Simulation summary

DFT-r2SCAN run on ordered Ga₀.₅Al₀.₅P (#156) finished: calculated density = 3.224 g/cm³, mean nearest-neighbor separation = 2.364 Å, cell length a = 3.855 Å, c = 6.348 Å, average nearest-neighbor distance at the 4-coordinate P site = 2.367 Å